DFT results

bare W(100) slab, one impact of a neutral 8 eV He atom, incident along the normal, on a line that passes 1.65 Å from W at the top and 1.80 Å from W at the top, slab at 0 K, at the moment of the greatest force on the projectile by r2SCAN molecular dynamics (remark: one trajectory, not a mean) -> force on the projectile 14.8 eV/Å, distance from the projectile to the nearest W atom 1.40 Å, depth of the projectile (below the host's highest atom, negative above it) 0.18 Å, kinetic energy of the projectile 0.36 eV